Computed values

crystal  space group  theory  C11 [GPa]  C12 [GPa]  C13 [GPa]  C33 [GPa]  C44 [GPa]
Hf2C  P-3m1  PET-MAD-S 1.6 (machine-learned potential)  248.1  49.18  30.52  268.6  -54.68